Calculated properties

trigonal tungsten tantalum niobium carbide WTaNb2C2 (P3m1, #156) | PBEsol | elastic tensor component C33 491.2 GPa | elastic tensor component C44 108.8 GPa | direction-averaged ωp 4.338 eV | unscreened plasma energy in the basal plane 4.244 eV | Drude plasma energy ħω_p along the c axis 4.519 eV | ⟨ρλ⟩ (orientational average) 14.26 10⁻¹⁶ Ω m²
trigonal lanthanum titanium platinum germanide LaTiPt2Ge2 (P-3m1, #164) | HSE06 | elastic tensor component C33 172.1 GPa | elastic tensor component C44 44.35 GPa | ν_VRH 0.329 | longitudinal sound speed in the polycrystalline material 4.388 km s⁻¹ | transverse sound velocity vt of the polycrystalline aggregate 2.215 km s⁻¹ | Debye temperature from elastic wave velocities 276.9 K
trigonal TiHf3S5Se3 (P3m1, #156) | r²SCAN+rVV10 | elastic tensor component C33 35.61 GPa | elastic tensor component C44 7.26 GPa | ν_VRH 0.244
trigonal Sc-Au-Ga compound Sc2AuGa3 (P3m1, #156) | HSE06 | elastic tensor component C33 146.1 GPa | elastic tensor component C44 70.19 GPa | ν_VRH 0.236 | longitudinal sound speed in the polycrystalline material 4.876 km s⁻¹ | transverse sound velocity vt of the polycrystalline aggregate 2.866 km s⁻¹ | Debye temperature from elastic wave velocities 358.4 K